DFT-LDA run on KO3Cl, (010)-oriented slab, about 8 Å thick, with sulfur in place of the outermost oxygen finished: electron affinity (EA) = 3.0 eV
r2SCAN+rVV10 run on GeAsSe, nanosheet finished: electron affinity (EA) = 3.7 eV
DFT-LDA run on orthorhombic ordered W0.5Mo0.5O3 in Pmn21, No. 31, nanosheet, N = 2 layers finished: electron affinity (EA) = 7.9 eV
GGA-PBE run on (11-20)-oriented rhombohedral ordered PbS0.5Se0.5 surface in R-3m, No. 166, thickness t = 4.2 Å finished: electron affinity (EA) = 2.9 eV
HSEsol run on Janus SnSSe in P3m1, No. 156, nanosheet, N = 2 layers (remark: doubtful) finished: electron affinity (EA) = 5.5 eV
PBE+D3(BJ) run on rhombohedral InTe (indium monotelluride) in R3m, No. 160, nanosheet, N = 2 layers finished: electron affinity (EA) = 4.0 eV
HSEsol run on ordered In0.5Ga0.5Te, Ge_Ga in a sheet, 11.1% Ge substitution finished: electron affinity (EA) = 4.4 eV
HSE06@PBE run on AlOCl in Pmmn, sheet, 3 layers finished: electron affinity (EA) = 1.4 eV
HSE06@PBE run on CaWO4 in I41/a, (001) surface, 11.5 Å film finished: electron affinity (EA) = 3.0 eV
LAK run on orthorhombic Ta2O5 (tantalum pentoxide) in Cmmm, No. 65, (010) facet, thickness t = 6.6 Å finished: electron affinity (EA) = 3.3 eV; vs experiment: Ta2O5 (phase not stated): electron affinity 3.3 eV
PBE+D3(BJ) run on rhombohedral ZrSSe in R3m, No. 160, nanosheet, N = 3 layers (remark: doubtful) finished: electron affinity (EA) = 5.6 eV
DFT-LDA run on (100)-oriented orthorhombic ordered LiBiSe1.5S0.5 surface in Imm2, No. 44, thickness t = 8.4 Å finished: electron affinity (EA) = 4.4 eV
PBE+D3(BJ) run on W2S3Se in Pm, sheet, 2 layers (remark: doubtful) finished: electron affinity (EA) = 3.8 eV
GGA-PBEsol run on K5Cl3Br2 in Immm, (100) surface, 6.7 Å film finished: electron affinity (EA) = 1.6 eV
DFT-LDA run on rhombohedral GeBi2Te4 in R3m, No. 160, nanosheet, layer number N = 1 (remark: doubtful) finished: electron affinity (EA) = 5.2 eV
GGA-PBEsol run on ordered Sn0.5Ge0.5S0.5Se0.5, nanosheet (remark: doubtful) finished: electron affinity (EA) = 3.4 eV
PBE+D4 run on orthorhombic CsSrBr3 (cesium strontium bromide) in Pnma, No. 62, (100) facet, thickness t = 8.4 Å finished: electron affinity (EA) = 2.3 eV
r²SCAN run on (010)-oriented orthorhombic HfMoAs2 surface in Imm2, No. 44, thickness t = 3.5 Å finished: electron affinity (EA) = 5.1 eV
SCAN run on (0001)-oriented trigonal tellurium surface, thickness t = 6.0 Å finished: electron affinity (EA) = 5.3 eV; vs experiment: Te (hexagonal, P3121): electron affinity 4.44 eV
PBEsol+D3 run on (010)-oriented monoclinic HgZn5Te6 surface in Cm, No. 8, thickness t = 13.0 Å finished: electron affinity (EA) = 3.7 eV
HSEsol run on ordered InSe0.5S0.5, Sb_Se in a sheet, in-plane strain εxx = εyy = -1.2%, 11.1% Sb (remark: doubtful) finished: electron affinity (EA) = 5.8 eV
PW91 run on (110)-oriented zinc-blende gallium antimonide surface in F-43m, No. 216, thickness t = 6.6 Å finished: electron affinity (EA) = 4.3 eV; vs experiment: electron affinity 4.06 eV (single crystal, (110) face, photoelectric threshold minus gap)
BLYP+D3 run on (010)-oriented monoclinic BaGa2As2 surface in P21/c, No. 14, thickness t = 19.7 Å finished: electron affinity (EA) = 2.0 eV
GGA-PBEsol run on (100)-oriented tetragonal BaTeS2 surface in P-421m, No. 113, thickness t = 14.4 Å finished: electron affinity (EA) = 4.1 eV